ZrSeTe (space group Cm) / r2SCAN+D3(BJ) / formation energy -1.31 eV/atom
Cd3MgSeTe3 (space group R3m) / PBEsol / formation energy -0.55 eV/atom
AuGeSb (space group P2_13) / HSE06 (remark: doubtful: it includes the strain energy of another functional's geometry) / formation energy 0.02 eV/atom
C12H10Se2 (space group P2_1/c) / LDA (remark: doubtful: it includes the strain energy of another functional's geometry) / formation energy 0.22 eV/atom
Ti6ZrHfGe4 (space group Amm2) / HSE06 (remark: doubtful: it includes the strain energy of another functional's geometry) / formation energy -0.67 eV/atom
BiSn2Ag6Co3 (space group P3m1) / HSE06 (remark: doubtful) / formation energy 0.09 eV/atom
BaAl2V2O8 (space group P-3) / SCAN (remark: doubtful: it includes the strain energy of another functional's geometry) / formation energy -2.99 eV/atom
Ru2Fe2Ti2ZrHf (space group P-4m2) / PBEsol / formation energy -0.50 eV/atom